Simulation summary

Calculations on ZrSnSe4 (space group P2/m, No. 10) with r2SCAN+rVV10 yield a density of states within about 0.2 eV of the Fermi level of 0.169 states/eV per atom. With rVV10, we obtain for CrNbS4 (space group P-6m2) (+2.4% biaxial strain in the (0001) plane, other dimensions held) (remark: doubtful) a density of states within about 0.2 eV of the Fermi level of 0.622 states/eV per atom, an energy relative to the unstrained cell of 14.57 meV/atom and a mean in-plane stress, positive in tension of 4.968 GPa. With MS2, we obtain for L12 Fe3Ni a density of states within about 0.2 eV of the Fermi level of 0.981 states/eV per atom, a mean Fermi velocity of 3.361 10⁵ m/s, a spin polarisation near the Fermi level of 1.42 % and a largest spin moment on one atom of 1.905 μB. With DFT (LDA), we obtain for WTaS3Te (space group P3m1, No. 156) a density of states within about 0.2 eV of the Fermi level of 0.530 states/eV per atom.